DFT results

formula, case, functional, remark, result
m-HfO2(010) between W(110) electrodes, "C on O's site (1.4 Å outside the electrode's outer plane; nearest its centre are C at 0.0 Å, W at 2.1 Å and W at 2.1 Å) in a stack", PBEsol on r²SCAN geometries, atoms' shifts narrowly missed their lab check; one small model of the interface; atoms move off their sites, "initial-state W 4f binding-energy shift caused by the defect (one atom 2.1 Å from the defect's centre, the lower in value of 2 sorts there) -0.05 eV; initial-state W 4f binding-energy shift caused by the defect (one atom 2.1 Å from the defect's centre, the higher in value of 2 sorts there) 0.03 eV; initial-state W 4f binding-energy shift caused by the defect (one atom 2.2 Å from the defect's centre) 0.11 eV; initial-state Hf 4f binding-energy shift caused by the defect (one atom 2.2 Å from the defect's centre) -0.43 eV; initial-state Hf 4f binding-energy shift caused by the defect (one atom 2.4 Å from the defect's centre) -0.03 eV; initial-state O 1s binding-energy shift caused by the defect (one atom 2.7 Å from the defect's centre) -0.11 eV"
"orthorhombic Hf0.5Zr0.5O2 film between (001)-oriented tungsten electrodes, with 6.0 extra oxygen atoms per square nanometer", "interstitial O (1.9 Å into the orthorhombic Hf0.5Zr0.5O2 from the electrode's outer plane that the polarization points towards; nearest its centre are O at 0.0 Å, Zr at 2.0 Å and Zr at 2.1 Å) in a stack", PBEsol on r²SCAN geometries, "atoms' shifts narrowly missed their lab check; one small model of the interface; the stack has a lower, rebuilt form; includes a wider rearrangement of the stack", initial-state W 4f binding-energy shift caused by the defect (one atom 3.6 Å from the defect's centre) -0.22 eV; initial-state O 1s binding-energy shift caused by the defect (one atom 3.7 Å from the defect's centre) 0.18 eV; initial-state W 4f binding-energy shift caused by the defect (one atom 3.8 Å from the defect's centre) -0.07 eV; initial-state Hf 4f binding-energy shift caused by the defect (one atom 3.8 Å from the defect's centre) -0.26 eV